Calculated properties

Crystal & Symmetry & Case & Theory & Result \\
\hline
F$_{7}$O$_{2}$PPb$_{3}$ & Pm, no. 6 & - & HSE06 hybrid DFT & calculated least direct gap 6.21 eV \\
bilayer Ruddlesden-Popper Mo$_{2}$O$_{7}$Sr$_{3}$ & - & - & r2SCAN meta-GGA & energy of formation -2.7 eV/atom \\
B$_{2}$C$_{4}$Lu & Cmmm, no. 65 & - & a learned potential, which relaxed it where DFT didn't & volume, as a learned potential alone relaxes it 9.58 Å³ per atom; formation energy, as a learned potential alone relaxes it -0.276 eV per atom; energy above rivals, as a learned potential alone relaxes it 102 meV per atom \\
AlGaO$_{3}$ & R3c, no. 161 & - & r2SCAN meta-GGA & energy of formation -2.7 eV/atom \\
CuKTe & P6$_{3}$/mmc, no. 194 & - & HSE06 with spin-orbit coupling & calculated band gap 1.6 eV \\
inverse spinel magnesium gallium oxide & Imma, no. 74 & spin polarization neglected & r2SCAN+U & energy of formation -2.5 eV/atom \\
AgScTi2Se6 & P-31m & - & r2SCAN+D4 & net moment 0.0 μB/atom \\
Al$_{4}$CoGaZr & Pmm2, no. 25 & - & r2SCAN meta-GGA & volume 16 Å³/atom \\
CoF$_{4}$Li & Cc, no. 9 & - & r2SCAN meta-GGA & energy above competing phases 22 meV/atom \\
Ba2CuTa3O10 & P4/mmm & - & r2SCAN+rVV10 & net moment 0.0 μB/atom \\
SrPbV2O6 & I4mm & - & r2SCAN+U & bulk modulus 61 GPa \\
BPdTa & Cmcm, no. 63 & - & r2SCAN meta-GGA & volume 12 Å³/atom \\